1. monoclinic Ag2CdP8 (P21/c, #14), temperature: 300, bands: hse06, carriers: holes, doping: 19: strained cells' levels (r2SCAN, without spin-orbit coupling) DP constant for holes 2.9 eV
2. tetragonal CaZn10In (I41/amd, #141): DFT (r2SCAN) ΔHf -0.18 eV/atom
3. CaGeN2 (R-3m): r2SCAN+rVV10 ρ_calc 5.24 g/cm³, E_hull (compound itself excluded from the hull) 293 meV/atom, cohesive energy per atom 4.55 eV/atom
4. monoclinic Pb2Te7O16 (C2, #5): PBE0 ΔHf -0.97 eV/atom